| formula | system | functional | shortest phosphorus–phosphorus bond length [Å] | longest P–P bond distance [Å] |
|---|---|---|---|---|
| gaseous P4⁻ | doublet, anion of: tetraphosphorus | ωB97X-D3(BJ) | 2.140 | 2.729 |